rev-vdW-DF2 run on bare Cu(111), ordered monolayer of the thiol C11H24S (R-SH → RS* + ½ H2, R = undecyl), 3.64 molecules per nm², 1 per cell (remark: not checked against measurements) finished: bare-substrate work function = 5.07 eV
optB88-vdW on rev-vdW-DF2 geometries run on clean TiN(100) surface, ordered monolayer of the thiol C8H18S (R-SH → RS* + ½ H2, R = octyl), molecular coverage 3.74 nm⁻², 1 per periodic cell (remark: not checked against measurements; noisy by about 0.05 eV) finished: bare-substrate work function = 3.20 eV
optB88-vdW on rev-vdW-DF2 geometries run on bare Co(0001) surface, ordered monolayer of the carboxylic acid C9H18O2 (R-COOH → RCOO* + ½ H2, R = octyl), molecular coverage 5.44 nm⁻², 2 per periodic cell (remark: not checked against measurements; noisy by about 0.05 eV) finished: bare-substrate work function = 5.23 eV
optB88-vdW on rev-vdW-DF2 geometries run on bare Mo(110) surface, ordered monolayer of the thiol C11H24OS (R-SH → RS* + ½ H2, R = 11-hydroxyundecyl), molecular coverage 4.09 nm⁻², 2 per periodic cell (remark: not checked against measurements; noisy by about 0.05 eV) finished: bare-substrate work function = 4.86 eV
optB88-vdW on rev-vdW-DF2 geometries run on bare Ag(111) surface, ordered monolayer of the thiol C11H24S (R-SH → RS* + ½ H2, R = undecyl), molecular coverage 3.97 nm⁻², 2 per periodic cell (remark: not checked against measurements; noisy by about 0.05 eV) finished: bare-substrate work function = 4.81 eV
r2SCAN+rVV10 on rev-vdW-DF2 geometries run on bare Au(111) surface, ordered monolayer of the thiol C11H25NS (R-SH → RS* + ½ H2, R = 11-aminoundecyl), molecular coverage 4.58 nm⁻², 1 per periodic cell (remark: not checked against measurements; without the herringbone reconstruction) finished: bare-substrate work function = 5.25 eV
optB88-vdW on rev-vdW-DF2 geometries run on bare Ru(0001), ordered monolayer of the carboxylic acid C12H24O3 (R-COOH → RCOO* + ½ H2, R = 11-hydroxyundecyl), 4.54 molecules per nm², 2 per cell (remark: not checked against measurements; noisy by about 0.05 eV) finished: bare-substrate work function = 5.32 eV
optB88-vdW on rev-vdW-DF2 geometries run on bare Ta(110), ordered monolayer of the thiol C4H10S (R-SH → RS* + ½ H2, R = butyl), 4.35 molecules per nm², 1 per cell (remark: not checked against measurements; noisy by about 0.05 eV) finished: bare-substrate work function = 4.99 eV
optB88-vdW on rev-vdW-DF2 geometries run on bare W(110) surface, ordered monolayer of the phosphonic acid C12H27O3P (R-PO(OH)2 → RPO3H* + ½ H2, R = dodecyl), molecular coverage 4.72 nm⁻², 1 per periodic cell (remark: not checked against measurements; noisy by about 0.05 eV) finished: bare-substrate work function = 5.07 eV